First-principles data

Task: estimate the ωB97M-V/C-PCM//B3LYP-D4 result for the aqueous cleavage of the Si-Sb bond of SiH2(OH)-SbH2 (a cluster model of antimony-doped silicon) by water (direct mechanism in pure water, no adduct, 3 extra explicit H2O) (remark: this method missed its lab check).
Answer: Gibbs free energy of activation ΔG‡ at 25 °C for the greatest climb from the reactants or any previously reached minimum 59.2 kJ/mol and log10 of the Eyring rate constant per bond (s⁻¹) in pure water at 25 °C 2.4

Q: What does r2SCAN give for Ge in Fd-3m, cubic (relaxed [111] tensile loading at a fixed hydrostatic pressure of −2 GPa, stress and strain measured from equilibrium at that pressure) (remark: not checked against measurements)?
A: The theoretical tensile strength, taken at the first true-stress peak is 12.2 GPa and the nominal tensile strain at the stress maximum is 16 %.